DFT results

AFQMC on cohesion (against r²SCAN) run on α-magnesium chloride finished: cohesive energy correction ΔE_coh from AFQMC = 0.05 eV/atom
AFQMC on cohesion (against r²SCAN) run on titanium tin oxide Ti3SnO8 (Cmmm, orthorhombic) finished: cohesive energy correction ΔE_coh from AFQMC = -0.11 eV/atom
AFQMC on cohesion (against r²SCAN) run on In3AlP4 (P-43m) finished: cohesive energy correction ΔE_coh from AFQMC = 0.11 eV/atom
AFQMC on cohesion (against r²SCAN) run on double perovskite TiCa2SiO6 finished: cohesive energy correction ΔE_coh from AFQMC = -0.08 eV/atom
AFQMC on cohesion (against r²SCAN) run on MgCdTe2 (P-4m2) finished: cohesive energy correction ΔE_coh from AFQMC = 0.04 eV/atom
AFQMC on cohesion (against r²SCAN) run on Mg2Si2AsP3 (C2) finished: cohesive energy correction ΔE_coh from AFQMC = 0.04 eV/atom
AFQMC on cohesion (against r²SCAN) run on GeSiON2 (Cm, monoclinic) finished: cohesive energy correction ΔE_coh from AFQMC = 0.07 eV/atom
AFQMC on cohesion (against r²SCAN) run on SrLi2SiS4 (I-42m, tetragonal) finished: cohesive energy correction ΔE_coh from AFQMC = 0.08 eV/atom
AFQMC on cohesion (against r²SCAN) run on CuBS2 (I-42d, tetragonal) finished: cohesive energy correction ΔE_coh from AFQMC = -0.02 eV/atom
AFQMC on cohesion (against r²SCAN) run on AgAl3As2Se2 (P-4m2) finished: cohesive energy correction ΔE_coh from AFQMC = 0.05 eV/atom
AFQMC on cohesion (against r²SCAN) run on ilmenite silver antimonate finished: cohesive energy correction ΔE_coh from AFQMC = -0.02 eV/atom
AFQMC on cohesion (against r²SCAN) run on BeZnSi2N4 (Pc, monoclinic) finished: cohesive energy correction ΔE_coh from AFQMC = 0.03 eV/atom
AFQMC on cohesion (against r²SCAN) run on Cu2GaAlSe4 (I-4) finished: cohesive energy correction ΔE_coh from AFQMC = 0.05 eV/atom
AFQMC on cohesion (against r²SCAN) run on SrSi7P10 (P1, triclinic) finished: cohesive energy correction ΔE_coh from AFQMC = 0.12 eV/atom
AFQMC on cohesion (against r²SCAN) run on α-quartz-type beryllium fluoride finished: cohesive energy correction ΔE_coh from AFQMC = -0.10 eV/atom
AFQMC on cohesion (against r²SCAN) run on strontium magnesium tungstate (I4/m, tetragonal) finished: cohesive energy correction ΔE_coh from AFQMC = -0.02 eV/atom
AFQMC on cohesion (against r²SCAN) run on reidite (zirconium silicate) finished: cohesive energy correction ΔE_coh from AFQMC = 0.07 eV/atom
AFQMC on cohesion (against r²SCAN+rVV10) run on SiAsSe (C2/m, monoclinic) finished: cohesive energy correction ΔE_coh from AFQMC = -0.06 eV/atom
AFQMC on cohesion (against r²SCAN) run on Al3BC3 (P63/mmc, hexagonal) finished: cohesive energy correction ΔE_coh from AFQMC = -0.14 eV/atom
AFQMC on cohesion (against r²SCAN) run on ordered Mg0.5Hg0.5O (R-3m, rhombohedral) finished: cohesive energy correction ΔE_coh from AFQMC = -0.04 eV/atom
AFQMC on cohesion (against r²SCAN) run on ordered Sr0.5Ca0.5O (P4/mmm, tetragonal) finished: cohesive energy correction ΔE_coh from AFQMC = -0.12 eV/atom
AFQMC on cohesion (against r²SCAN) run on T2-Al2MgC2 finished: cohesive energy correction ΔE_coh from AFQMC = -0.05 eV/atom
AFQMC on cohesion (against r²SCAN+rVV10) run on magnesium tin phosphide MgSnP2 (I-42d, tetragonal) finished: cohesive energy correction ΔE_coh from AFQMC = -0.07 eV/atom
AFQMC on cohesion (against r²SCAN) run on CuCd2InS4 (I-42m) finished: cohesive energy correction ΔE_coh from AFQMC = 0.05 eV/atom
AFQMC on cohesion (against r²SCAN) run on MgBe2P2 (P-3m1) finished: cohesive energy correction ΔE_coh from AFQMC = -0.06 eV/atom
AFQMC on cohesion (against r²SCAN) run on AlGeS (Cmcm, orthorhombic) finished: cohesive energy correction ΔE_coh from AFQMC = 0.07 eV/atom
AFQMC on cohesion (against r²SCAN) run on ZnBe3Te4 (I-42m) finished: cohesive energy correction ΔE_coh from AFQMC = -0.01 eV/atom
AFQMC on cohesion (against r²SCAN) run on zinc beryllium selenide ZnBeSe2 (I-42d, tetragonal) finished: cohesive energy correction ΔE_coh from AFQMC = 0.00 eV/atom
AFQMC on cohesion (against r²SCAN+rVV10) run on zinc-blende GaAs (F-43m) finished: cohesive energy correction ΔE_coh from AFQMC = -0.10 eV/atom
AFQMC on cohesion (against r²SCAN) run on calcium silver selenide CaAg2Se2 (P-3m1, trigonal) finished: cohesive energy correction ΔE_coh from AFQMC = -0.08 eV/atom
AFQMC on cohesion (against r²SCAN+rVV10) run on potassium sodium arsenide K2NaAs (P63/mmc, hexagonal) finished: cohesive energy correction ΔE_coh from AFQMC = -0.14 eV/atom
AFQMC on cohesion (against r²SCAN+rVV10) run on AlCuSeS (Pmm2, orthorhombic) finished: cohesive energy correction ΔE_coh from AFQMC = -0.14 eV/atom